rearranged form of bare monoclinic HfO2(001), then modified (added HCl: 11.4 per nm²), recoil ejection of H2O from the surface, kick along the outward normal to the group H2O as a whole, which has 1 O-Hf bond to the surface and whose O lies 2.31 Å below the highest atom, 1.06 nm² cell at 0 K, one trajectory after a recoil of 1.796 eV
functional: r2SCAN molecular dynamics
remark: may be off, as the trajectory didn't conserve energy well
sum of the sphere-projected local magnetic moments on the H<sub>2</sub>O at 11.8 fs: 0.00 μ_B
sum of the sphere-projected local magnetic moments on the H<sub>2</sub>O at 25.3 fs: 0.00 μ_B
sum of the sphere-projected local magnetic moments on the H<sub>2</sub>O at 40.3 fs: 0.00 μ_B
sum of the sphere-projected local magnetic moments on the H<sub>2</sub>O at 59.8 fs: 0.00 μ_B
sum of the sphere-projected local magnetic moments on the H<sub>2</sub>O at 85.3 fs: 0.00 μ_B
sum of the sphere-projected local magnetic moments on the H<sub>2</sub>O at 119.8 fs: 0.00 μ_B